Calculated properties

## MgPdZr [P6̄2m, #189]
DFT-r2SCAN results
4d-projected local density of states at the Fermi level per eV per zirconium atom: 1.38
4d-projected local density of states at the Fermi level per eV per palladium atom: 0.17

## Sn2TaS2 [P63/mmc]
r2SCAN+rVV10 results
ε2^inter(3 eV): 12
ε2^inter(5 eV): 8.7

## C₉H₂₀O₄S₂ [P1̄, #2]
r2SCAN+rVV10 results
hole effective mass along the a axis: 2.4 m0
effective mass of holes at 8° to the ac-plane normal: 12 m0
hole eff. mass (10° from c): 21 m0

## GaHfPdRu [I4̄m2, #119]
DFT-r2SCAN results
magnitude of CQ(Ru): 28.1 MHz
Ru NQR frequency ν_NQR (highest line): 8.44 MHz
principal EFG component Vzz at the Pd site: 3.34 ×10²¹ V/m²
Pd quadrupolar asymmetry parameter ηQ: 0.00
magnitude of CQ(Pd): 53.4 MHz
Pd NQR frequency ν_NQR (highest line): 16.0 MHz

## Ba2SrBN3 [P4/mmm]
r2SCAN shifted to the HSE06 gap results
computed E_onset − Eg: 0.14 eV
E_onset (direct absorption, α = 10/μm): 3.24 eV
α_direct at λ = 589 nm: 2.1 per μm
ideal PCE at 0.5 μm absorber thickness (direct transitions only): 20.5 %

## LiTlPuCl6 [P-31c]
r2SCAN+rVV10 results
Li–Cl nearest-neighbor distance: 2.56 Å
Pu–Cl nearest-neighbor distance: 2.60 Å
Tl–Cl nearest-neighbor distance: 3.13 Å

## CoIr3 [P-6m2]
DFT-r2SCAN results
largest magnetic moment from the spin density integrated over an atomic sphere: 2.13 μ_B

## ZnSbF5 [Cc]
DFT-r2SCAN results
volume per atom: 14.9 A^3/atom